Computed values

## Hf₀.₅Zr₀.₅O₂ with the monoclinic P21/c structure, Bi acceptors on 18.8% of the cation sublattice, O-site vacancies (4.69%) providing charge compensation, 0 GPa, Hf₁₃Zr₁₃Bi₆O₆₁ quasirandom supercell, single configuration
r2SCAN+rVV10 results
mean Bi charge state from Bader partitioning, positive for electron loss: 1.97 e
mean Hf charge state from Bader partitioning, positive for electron loss: 2.72 e
mean Zr charge state from Bader partitioning, positive for electron loss: 2.67 e
mean O charge state from Bader partitioning, positive for electron loss: -1.34 e